Computed values

HSE06 hybrid DFT gives oxygen interstitial close to the amorphous HfO$_{2}$/amorphous In$_{3}$GaZn$_{2}$O$_{8}$ interface (5.8 Å into the amorphous In3GaZn2O8 from interface 2, bonded to 1 O at charge +2, bonded to 1 Ga + 2 In + 1 Zn at charge -2) (remark: one site in one model; the glass itself may hold the carrier; the defect moves or rebonds away from this site; not converged with the cell's size; this method missed its lab check) a (0/-2) charge transition level above the VBM of amorphous In$_{3}$GaZn$_{2}$O$_{8}$ of 1.61 eV, a (0/-2) charge transition level below the CBM of amorphous In$_{3}$GaZn$_{2}$O$_{8}$ of 0.65 eV, a (0/-2) charge transition level above the VBM of amorphous HfO$_{2}$ of 1.80 eV and a (0/-2) charge transition level below the CBM of amorphous HfO$_{2}$ of 3.75 eV.
r2SCAN meta-GGA gives an O vacancy with added S near the interface of amorphous Al2O3 on amorphous In3GaZn2O8 (0.4 Å into the amorphous Al2O3 from interface 1) (remark: one site in one model; one charge is only metastable; the same calculation in HSE06 missed its lab check) a (+3/+2) charge transition level above the VBM of amorphous In$_{3}$GaZn$_{2}$O$_{8}$ of 0.00 eV.